Simulation summary

PdCdSb [F-43m]
functional: r2SCAN
E(ZrBeSi-type) − E(this structure): 279 meV per atom

half-Heusler LiZnAs [F-43m]
functional: r2SCAN
E(ZrBeSi-type) − E(this structure): 119 meV per atom

half-Heusler ScPdSb
functional: r2SCAN
E(ZrBeSi-type) − E(this structure): 245 meV per atom

YPtBi [F-43m]
functional: r2SCAN
E(ZrBeSi-type) − E(this structure): 297 meV per atom

half-Heusler MnCoSb [F-43m]
functional: r2SCAN
E(ZrBeSi-type) − E(this structure): 164 meV per atom

half-Heusler VRuSb
functional: r2SCAN
E(ZrBeSi-type) − E(this structure): 498 meV per atom

half-Heusler LiInSn [F-43m]
functional: r2SCAN
E(ZrBeSi-type) − E(this structure): 92 meV per atom

ThRhSb [F-43m]
functional: r2SCAN
E(ZrBeSi-type) − E(this structure): 133 meV per atom